vdW-DF-cx gives LaYMg5Cd in P4/mmm (remark: doubtful: it includes the strain energy of another functional's geometry) a mixing enthalpy with respect to P4/mmm LaYCd6 and P4/mmm LaYMg6 of 11.82 meV/atom.